Calculated properties

Within r²SCAN, Ir₂Ni (P3̄m1) (+1% uniaxial strain along [11-20]) is found to have a unit-cell edge length a of 2.680 angstrom, a c lattice constant of 6.342 angstrom, a density of 18.53 g/cc, a mean nearest-neighbour distance of 2.576 angstrom, a minimum first-shell distance around Ni of 2.576 angstrom and a longest Ni–X distance (X = first-shell neighbor) of 2.707 angstrom.

HfTiNbGa (Cmm2) was studied in r²SCAN, where its unit-cell edge length a equals 4.756 angstrom, its unit-cell parameter b equals 4.761 angstrom, its c lattice constant equals 6.319 angstrom, its density equals 9.029 g/cc, its mean nearest-neighbour distance equals 2.822 angstrom and its average distance from Hf to its 14 nearest neighbors equals 3.080 angstrom.

barium zincate (BaZnO₂) (Cmcm) (-1% biaxial strain in the (010) plane) was studied in r²SCAN, where its unit-cell edge length a equals 3.443 angstrom, its unit-cell parameter b equals 12.07 angstrom, its c lattice constant equals 5.887 angstrom, its density equals 6.370 g/cc, its mean nearest-neighbour distance equals 2.165 angstrom and its minimum first-shell distance around Zn equals 1.960 angstrom.

Al₂NP (P3m1) (+1.6% biaxial strain in the (11-20) plane) was studied in r²SCAN, where its unit-cell edge length a equals 3.496 angstrom, its c lattice constant equals 5.847 angstrom, its density equals 2.689 g/cc, its mean nearest-neighbour distance equals 2.033 angstrom, its minimum first-shell distance around P equals 2.256 angstrom and its longest P–X distance (X = first-shell neighbor) equals 2.385 angstrom.

Within r²SCAN, Ti₂TaNbCu₈ (C2/m) (-1% biaxial strain in the (010) plane) is found to have a unit-cell edge length a of 8.400 angstrom, a unit-cell parameter b of 5.118 angstrom, a c lattice constant of 8.398 angstrom, a density of 9.325 g/cc, a mean nearest-neighbour distance of 2.467 angstrom and a minimum first-shell distance around Ta of 2.559 angstrom.

In₃Al₂P₄Sb (R3m) (+3% biaxial strain in the (0001) plane) was studied in r²SCAN, where its unit-cell edge length a equals 4.255 angstrom, its c lattice constant equals 50.39 angstrom, its density equals 4.061 g/cc, its mean nearest-neighbour distance equals 2.523 angstrom, its minimum first-shell distance around Sb equals 2.649 angstrom and its longest Sb–X distance (X = first-shell neighbor) equals 2.729 angstrom.

RuCo2NiSi8 (P4/mmm) (+3% biaxial strain in the (001) plane) was studied in r²SCAN, where its unit-cell edge length a equals 5.506 angstrom, its c lattice constant equals 5.302 angstrom, its density equals 5.189 g/cc, its mean nearest-neighbour distance equals 2.340 angstrom, its minimum first-shell distance around Ni equals 2.342 angstrom and its longest Ni–X distance (X = first-shell neighbor) equals 2.342 angstrom.

Within r²SCAN, Mg₂CdZnO₄ (Cm) (+1% biaxial strain in the (001) plane) is found to have a unit-cell edge length a of 12.17 angstrom, a unit-cell parameter b of 3.375 angstrom, a c lattice constant of 5.748 angstrom, a density of 4.650 g/cc, a mean nearest-neighbour distance of 1.998 angstrom and a minimum first-shell distance around Cd of 2.146 angstrom.

Ti₃Ir (Fm3̄m) was studied in r²SCAN (remark: doubtful: the cells may be in different spin or electronic states, so their differences needn't come from the stated change), where its unit-cell edge length a equals 6.263 angstrom, its density equals 9.078 g/cc and its mean nearest-neighbour distance equals 2.712 angstrom.

Within r²SCAN, SnCd₄Se₅ (I4̄) (+2% biaxial strain in the (001) plane) is found to have a unit-cell edge length a of 10.06 angstrom, a c lattice constant of 6.084 angstrom, a density of 5.197 g/cc, a mean nearest-neighbour distance of 2.691 angstrom, a minimum first-shell distance around Se of 2.667 angstrom and a longest Se–X distance (X = first-shell neighbor) of 2.901 angstrom.

Within HSE, CdHgZn₂Te₄ (Cm) (+2% uniaxial strain along [100]) is found to have a unit-cell edge length a of 15.17 angstrom, a unit-cell parameter b of 4.471 angstrom, a c lattice constant of 7.753 angstrom, a density of 6.127 g/cc, a mean nearest-neighbour distance of 2.715 angstrom and a minimum first-shell distance around Cd of 2.821 angstrom.

Within HSE, MgCd₃S₃Se (P3m1) (at 4 GPa) is found to have a unit-cell edge length a of 4.091 angstrom, a c lattice constant of 13.31 angstrom, a density of 4.621 g/cc, a mean nearest-neighbour distance of 2.488 angstrom, a minimum first-shell distance around Mg of 2.445 angstrom and a longest Mg–X distance (X = first-shell neighbor) of 2.526 angstrom.